Calculated properties

crystal; space group; case; functional; remark; ionization potential [eV]; measured
MoSSe; P-3m1; 2D sheet, 5-layer-thick film; HSE06@PBE; doubtful; 5.49; -
AlBNP; P3m1; (11-20) surface, 7.9 Å film; PBEsol; -; 5.24; -
BaCl2; -; film, in (10-10) orientation,, roughly 14 Å in thickness, outermost Cl sites occupied by F; HSE06@PBE; -; 7.81; -
ordered Ga0.6Al0.4Sb; R3m; (11-20) face, 6.6 Å slab; PBE; -; 4.71; -
AgLiCl2; R-3m; (10-10) surface, 6.5 Å film; r2SCAN; -; 6.14; -
CdI2-type SnSe2; -; 2D sheet, 2-layer-thick film; LDA; -; 6.07; -
ZnGePAs; R3m; (11-20) face, 8.0 Å slab; PBE; -; 4.93; -
WMo2S6; -; 2D sheet; HSE06; -; 6.29; -
orthorhombic PbF2; -; (001) face, 11.7 Å slab; AM05; -; 6.31; -
ScCdInO4; R3m; (11-20) face, 5.1 Å slab; PBE0+D3(BJ)-ATM; -; 6.53; -
alpha-SnS; Pnma; sheet, 2 layers; LDA; -; 4.93; SnS (Pnma): ionisation energy = 4.71 eV (single crystal, 300 K, XPS)
InGa2Sb3; I-4m2; (100) surface, 8.9 Å film; r2SCAN; -; 4.70; -
LiBiO3; R-3c; (11-20) face, 5.4 Å slab; LDA; -; 7.06; -
anti-CdCl2-type Cs2O; R-3m; (11-20) surface, 4.1 Å film; HSE06@PBE; -; 3.12; -
anhydrite (CaSO4); -; (001) face, 7.0 Å slab; r2SCAN; -; 7.49; -
matlockite-type BaFI; -; (100) face, 9.2 Å slab; HSE06@PBE; -; 5.84; -
ordered Mg0.5Zn0.5Se; P6_3mc; (10-10) face, 10.8 Å slab; PBE; -; 5.78; -
Ge3STe2; Cm; (010) surface, 6.1 Å film; PBEsol; -; 4.74; -
ordered Ga0.75Al0.25N; P3m1; (11-20) face, 8.0 Å slab; PBEsol; -; 5.83; -
MnSb2F12; -; 2D sheet; PBEsol; -; 7.87; -
α-Ga2O3; R-3c; (0001) surface, 13.4 Å film; LDA; -; 7.22; -
ordered AlAs0.5Sb0.5; R3m; (11-20) face, 8.5 Å slab; LAK; -; 5.29; -
InAlPAs; R3m; (11-20) face, 16.3 Å slab; PBE; -; 4.98; -
rhombohedral Al4C3; R-3m; (11-20) surface, 6.7 Å film; BLYP; -; 4.35; -